| compound | symmetry | method | net magnetization [μB per atom] |
|---|---|---|---|
| In4GeSb2Te | I-42m | r²SCAN | 0.00 |
| AgRhS2 | R3m | r²SCAN | 0.00 |
| Y3TcO7 | Amm2 | r²SCAN | 0.00 |
| Sc3Co8Sn | R3m | r²SCAN | 0.92 |
| Heusler Ni2TiIn | - | revTPSS | 0.00 |
| NaGaSn2N4 | I-42m | r²SCAN | 0.00 |
| V3AsN | Cmcm | PBEsol | 0.00 |
| Cs4Pd(PO4)2 | P-1 | HSE06 | 0.00 |
| Th3B2C3 | P2/m | r²SCAN | 0.00 |
| Ba3Br4Cl2 | P1 | r2SCAN+rVV10 | 0.00 |
| Sc2SiTe | R-3m | r²SCAN | 0.00 |
| Mg6SiO8 | Fm-3m | r²SCAN | 0.00 |
| La3Ni4Si4 | Immm | r²SCAN | 0.00 |
| MnGe2Se4 | R-3m | r2SCAN+rVV10 | 0.00 |
| Pt2Ag | P-3m1 | r²SCAN | 0.00 |
| spinel MgSc2Te4 | - | r2SCAN+rVV10 | 0.00 |